At the r²SCAN+rVV10 level, aniline adsorbed on amorphous SiO2 with 4.1 OH per nm² (coverage 0.69 per nm², intact) (remark: one small patch, and a learned potential made the glass; the surface is metastable, as it has a lower form) shows a shortest H···N hydrogen-bond distance (surface O-H donor) of 1.75 Å and a maximum adsorption-induced C–N bond length change of 0.024 Å.